Calculated properties

TaMoAsP in Imm2 was studied in LAK (remark: doubtful: it includes the strain energy of another functional's geometry), where its E_form equals -0.56 eV/atom. MgHg2Zn2Se5 in R3m was studied in DFT-r2SCAN, where its crystallographic density Dx equals 6.056 g/cm^3, its average nearest-neighbour interatomic distance equals 2.537 angstrom, its a equals 4.177 angstrom, its length of lattice vector c equals 51.77 angstrom and its average distance from the Mg site to its 4 nearest neighbors equals 2.561 angstrom. Within DFT-PBEsol, AgCuIn2S4 in I-42m (remark: without LO-TO splitting) is found to have a highest phonon wavenumber at q = 0 (without LO–TO splitting) of 321 cm-1. TaAl5 in R32 was studied in DFT-PBEsol, where its E_form equals -0.19 eV/atom. La2CdZnSb2O2 in P-4m2 was studied in MACE-MPA-0 (machine-learned potential), where its E_form equals -1.81 eV/atom. A sheet of InSiTe3 (-1.5% biaxial strain in its plane) was studied in TASK, where its IP equals 5.37 eV. NpGe3 in P4/mmm was studied in BEEF-vdW, where its atomic volume equals 19.4 Å^3/atom. MgHg2Te3 in Imm2 was studied in DFT-PBEsol, where its G_VRH equals 12.93 GPa, its polycrystalline Young's modulus (Hill) equals 34.98 GPa, its polycrystalline Poisson's ratio ν (Hill average) equals 0.353, its polycrystalline longitudinal sound velocity equals 2.947 km s⁻¹ and its transverse sound velocity vt of the polycrystalline aggregate equals 1.405 km s⁻¹.